Calculated properties

Formula, Symmetry, Theory, Remark, Magnetic moment [μB per atom]
silica (SiO2), "C2, monoclinic", GGA-PBE, -, 0.00
Ca2Lu2Si2O, "I4/mmm, tetragonal", r²SCAN, -, 0.00
Ca2Fe3O8, "C2, monoclinic", r²SCAN, -, 0.00
CeNiCl6, "R-3, rhombohedral", r²SCAN+U, the magnetic order is undecided, 0.25
trirutile LiTaWO6, -, r²SCAN, -, 0.00
BiMgO2Br, P4mm, r²SCAN+rVV10, -, 0.00
Ag5CrCl8, "Cmmm, orthorhombic", r²SCAN+U, the magnetic order is undecided, 0.00
ZnCoSnSe4, I-42m, r²SCAN, -, 0.00
LaIrC, "P213, cubic", GGA-PBE, -, 0.00
BaIrAl4Si2, "P4/mmm, tetragonal", GGA-PBE, -, 0.00
Sc2Ti2O7, "C2/m, monoclinic", HSE, -, 0.00
AgFe3Cr2S8, Imm2, r²SCAN, -, 0.73